Computed values

We ran rSCAN on C$_{2}$H$_{10}$N$_{2}$OSe$_{3}$W (P2$_{1}$/c) (in the C$_{2}$H$_{10}$N$_{2}$OS$_{3}$W lattice) and found that its hole mass (harmonic mean over directions) is 2.472 m_e.

When In3Al2P5 (R3m) (-1% biaxial strain in the (11-20) plane) is calculated with DFT-LDA, the hole mass (harmonic mean over directions) is 0.234 m_e.

Experimentally, NiO (R-3m) has an ordered moment of 1.8 μB (NaCl type, rhombohedrally distorted, for Ni). Experimentally, NiO (rocksalt, Fm-3m) has a hole mass of 6 m_e. We ran GGA-PBEsol on nickel oxide (R-3m) and found that its hole mass (harmonic mean over directions) is 0.920 m_e and its largest spin moment on one atom is 1.289 μB.

When Mg$_{4}$CdSnS$_{6}$ (P2/m) (in the Mg$_{4}$CdZnS$_{6}$ lattice) is calculated with r2SCAN meta-GGA, the hole mass (harmonic mean over directions) is 0.543 m_e.

When GaB$_{4}$As$_{3}$PSb (P1) (under 12 GPa) is calculated with BLYP+D3(BJ), the hole mass (harmonic mean over directions) is 0.243 m_e.

We ran mBJ on CsRbPtH$_{4}$ (I-4m2) (remark: doubtful) and found that its hole mass (harmonic mean over directions) is 9.257 m_e.

We ran DFT-LDA on ordered Mg$_{0.25}$Cd$_{0.75}$Se$_{0.25}$Te$_{0.75}$ (R3m) and found that its hole mass (harmonic mean over directions) is 0.197 m_e.

We ran DFT-LDA on AsPTe$_{2}$S$_{4}$ (P1) (remark: doubtful) and found that its hole mass (harmonic mean over directions) is 0.705 m_e.

We ran rev-vdW-DF2 on Hf$_{2}$SnS$_{5}$Se (P3m1) and found that its hole mass (harmonic mean over directions) is 0.306 m_e and its median energy of the optical transitions is 4.129 eV.

When α-Bi$_{2}$SeO$_{5}$ (Aem2) (under +5.4% shear between [001] and [100]) is calculated with rVV10, the hole mass (harmonic mean over directions) is 1.808 m_e, the energy relative to the unstrained cell is 4.028 meV/atom and the shear stress is 1.440 GPa.

When yttrium chloride (Pmmn) is calculated with r2SCAN meta-GGA (remark: doubtful), the hole mass (harmonic mean over directions) is 1.887 m_e.

When ordered In$_{0.5}$Al$_{0.5}$P$_{0.5}$As$_{0.5}$ (P3m1) (-3% uniaxial deformation along [1-100]) is calculated with GGA-PBEsol, the hole mass (harmonic mean over directions) is 0.172 m_e, the energy relative to the unstrained cell is 6.444 meV/atom and the uniaxial stress, positive in tension is -2.740 GPa.